Computed values

An O atom (bonded to 2 In and 2 Ga; 3.91 Å from the defect) at interstitial H (charge -1; as H on metal; nearest metals Ga at 1.6 Å, In at 2.9 Å, Zn at 2.9 Å, In at 3.1 Å and Zn at 3.1 Å) in underdense amorphous InGaZnO4 of density 4.75 g/cm³ was studied in DFT-r2SCAN (remark: not checked against measurements; a learned potential made the glass; the structure isn't a minimum in HSE06; usually not the lowest form at this charge; includes a lasting rearrangement of the glass; without the cell's charged background, about 0.2 eV higher per unit of positive charge; with the core hole its sign may differ), where its O 1s BE shift (initial state only) vs. mean O BE of the defect-free film equals 0.88 eV and its O 1s binding energy shift in the initial-state approximation, relative to the same atom without the defect equals -0.18 eV. Within r²SCAN+rVV10, the reaction O-H* + (O)2Hf(NMe2)2* → (O)3Hf(NMe2)* + HNMe2 (later ligand exchange; following O-H* + Hf(NMe2)4 → O-Hf(NMe2)3* + HNMe2 and then O-H* + O-Hf(NMe2)3* → (O)2Hf(NMe2)2* + HNMe2; the grafted Hf is bonded to three O of the surface) on hydroxylated m-HfO2(001) with 7.6 bridging OH groups per nm² (1.06 nm² slab cell) is found to have a d(H–N) at the TS (bond formed) of 1.53 Å, a d(Hf–O) at the TS (bond formed) of 2.12 Å, a transition-state interatomic distance of the O–H bond broken in the reaction of 1.09 Å, a TS bond length of the shorter of the two Hf–N bonds that are cleaved of 2.21 Å, a R(Hf-N) in the transition-state geometry, longer of the two bonds broken of 4.45 Å and a minimum possible magnitude of the imaginary frequency at the saddle point of 465 cm^-1. Within PBEsol on r²SCAN geometries, vacancy-mediated migration of Ge in NiAl (nickel monoaluminide) (Pm-3m) (substitutional on the Al site, paired with V_Al) (remark: not checked against measurements; an upper bound; activation energies built on it missed their lab check) is found to have a migration energy for three-dimensional diffusion of 1.99 eV and a highest saddle-point energy for solute jumps, relative to the most stable solute–vacancy pair of 1.54 eV. the aqueous cleavage of the Si-C bond of Si(CH3)3-CH3 (a cluster model of a low-k organosilicate) by water (3 further explicit waters, in pure water, dissociative path) was studied in PBE0-D3(BJ)/SMD//B3LYP-D4 (remark: this method missed its lab check; the change with temperature is unreliable), where its lg(k/s⁻¹) per bond from Eyring theory in pure H2O at 80 °C equals -19.8 and its lg(k/s⁻¹) per bond from Eyring theory in pure H2O at 160 °C equals -14.9. Within rev-vdW-DF2, the band of the antisymmetric Si-H stretch of SiH2 bonded to two Si (one mode per cell) at the reacting site before the step SiH2* → Si* + H2(g) (bridging the two atoms of one dimer (Si and Si)) on otherwise adsorbate-free Si(001)(2×1) (lateral cell size 2.4 nm²) (remark: not checked against measurements) is found to have an IR intensity per cell from the dynamic dipole normal to the surface of 0.0 km/mol. a two-atom system of uncharged Li and Al in free space (lowest-energy electronic solution found, vs. two non-interacting atoms) was studied in scalar-relativistic r²SCAN (remark: not checked against measurements), where its two-body interaction energy at 2 Å separation equals 0.011 eV and its two-body interaction energy at 2.2 Å separation equals -0.601 eV. Within DD-r²SCAN, a Mo dopant on an In site in bixbyite indium sesquioxide (Ia-3) (lowest-energy configuration for each charge state) (remark: the supercell may bias an open shell's anisotropy; not checked against measurements) is found to have a minimum eigenvalue of the elastic dipole tensor P(q = +2), electron chemical potential at the VBM (positive for a defect that expands the host) of -3.9 eV, a middle eigenvalue of the elastic dipole tensor, charge state +2, EF at the valence band maximum (positive for lattice expansion) of -3.2 eV and a P_max(q = +2, EF = E_VBM), largest eigenvalue of the elastic dipole tensor (positive = expansion) of -0.8 eV. the gas-phase reaction BMe2(StBu) → BMe2(SH) + Me2C=CH2 was studied in ωB97M-V//PBE0-D3(BJ) (remark: not checked against measurements), where its enthalpy change of the reaction at 298 K equals 67.9 kJ mol⁻¹, its ΔG (298 K, 1 bar) equals 14 kJ mol⁻¹, its ΔG (500 K, 1 bar) equals -23 kJ mol⁻¹ and its ΔG (700 K, 1 bar) equals -59 kJ mol⁻¹. A freestanding 1.79-nm-thick (100)-oriented thin film of Cu (copper) (Fm-3m) (number of atomic layers N = 10) was studied in DFT-r2SCAN (remark: not checked against measurements), where its per-atom excess energy E_exc vs. bulk (0 K) equals 0.136 eV/atom and its surface excess energy based on nominal area at 0 K equals 1.71 J/m2. Within r²SCAN-D4//ωB97X-D3(BJ), the gas-phase DEA reaction CH2FBr + e⁻ → CHFBr⁻ + H (remark: not checked against measurements) is found to have a minimum energy thermochemically required for the reaction at 0 K of 2.79 eV. Within transition-state theory on r²SCAN+rVV10, the reaction WCl5 → WCl4* + Cl* on amorphous Al2O3 with 7.2 OH/nm² (in-plane cell area 1.11 nm², pressure of the gas 10 Pa) (remark: this method missed its lab check on sticking probabilities; a higher saddle may lie on the way; an unconfirmed saddle; includes a surface proton's move; one patch of a glass that a learned potential made; other bonds change too; the adsorbed molecule has a nearly broken bond; the product can fall back, so it assumes a further step that takes 1 s; the product is barely a minimum; the slab has a lower form; with estimated vibrations) is found to have a common logarithm of the net per-site reaction rate in s⁻¹ at 150 °C, competition from other reactions ignored of -5.1, a common logarithm of the net per-site reaction rate in s⁻¹ at 250 °C, competition from other reactions ignored of -4.0, a common logarithm of the net per-site reaction rate in s⁻¹ at 350 °C, competition from other reactions ignored of -3.2 and a common logarithm of the net per-site reaction rate in s⁻¹ at 450 °C, competition from other reactions ignored of -3.0. Within B3LYP-D4/C-PCM, the second intermediate in the aqueous cleavage of the Si-N bond of Si(NHSiH3)2(OH)-NHSiH3 (a cluster model of silicon nitride) by HF (3 further explicit waters, etchant at 1 mol/L, associative path; at this point: adduct) is found to have a silicon–nitrogen separation along the bond to the leaving group of 1.998 Å, a Si–F bond distance (new bond) of 1.728 Å and an angle between the newly formed bond and the leaving-group bond of 177 deg.